Nb₂CuZn₂Al (space group C2/m, No. 12)
functional: r2SCAN, harmonic
lowest zone-centre optical mode frequency calculated with r2SCAN (negative if imaginary): 107 cm⁻¹
max. phonon frequency at q = 0 (r2SCAN, without NAC): 420 cm⁻¹
lowest phonon frequency at cell-doubling wave vectors from r2SCAN (negative values denote imaginary modes): 111 cm⁻¹
largest imaginary phonon frequency (r2SCAN, given as negative, 0 if none): 0 cm⁻¹
max. phonon freq. (r2SCAN): 420 cm⁻¹
⟨ωph⟩ (r2SCAN): 198 cm⁻¹

Sc₃SbAs (space group P4/nmm, No. 129)
functional: PBEsol
net magnetization: 0.00 μB per atom

BaCu₂O₄ (space group Pnma, No. 62)
functional: r2SCAN
B0: 59 GPa

Y9Hf10N20 (space group P-1)
functional: r2SCAN
atomic volume: 13.1 A^3/atom

Cs₄Zr₅O₁₂ (space group P3̄m1, No. 164)
functional: r2SCAN+rVV10
ρ_calc: 5.74 g/cm^3
energy relative to the most stable decomposition products: 45 meV/atom
cohesive energy Ec: 6.35 eV atom⁻¹

cadmium dichloride (space group P3̄m1, No. 164)
functional: HSE06
calculated VBM–CBM gap: 5.00 eV
experimental value: CdCl2 (phase not stated): band gap 6.7 eV (35 K, approximate, onset of interband transition above exciton peak, reflectance)

SbB3O6 (space group R3)
functional: HSE06
calculated minimum vertical gap between the valence and conduction bands: 6.42 eV
calculated band gap with SOC: 6.16 eV
ρ_calc: 3.16 g/cm^3
energy relative to the most stable decomposition products: 13 meV/atom

TiSi₂O₆ (space group Cc, No. 9)
functional: r2SCAN
G: 15 GPa
elastic modulus (E): 32 GPa